DFT results

tetragonal MoCo4Cu (space group I422) | DFT (r2SCAN) | magnetic moment: 0.94 μB per atom
cubic Au2CoSn (space group F-43m) | DFT (r2SCAN) | magnetic moment: 0.49 μB per atom